- CaPbZr2O6 in Amm2: RPBE (remark: doubtful: it includes the strain energy of another functional's geometry) formation energy from the elements -2.68 eV atom⁻¹
- W4FeNiB4 in C2/m: SevenNet-l3i5 (machine-learned potential) formation energy from the elements -0.46 eV atom⁻¹
- SnGe2SiO8 in P3: GGA-PBEsol formation energy from the elements -1.87 eV atom⁻¹
- Cs2WI6 in Fm-3m: GGA-PBE formation energy from the elements -0.90 eV atom⁻¹
- TlScF4 in P4/mmm: LDA formation energy from the elements -3.34 eV atom⁻¹
- Co4PtGe in P-6m2: MACE-MPA-0 (machine-learned potential) formation energy from the elements 0.03 eV atom⁻¹
- Hf3NbO8 in I-42m: GGA-PBE formation energy from the elements -3.11 eV atom⁻¹
- MgZnSe2 in P3m1: GGA-PBEsol formation energy from the elements -0.92 eV atom⁻¹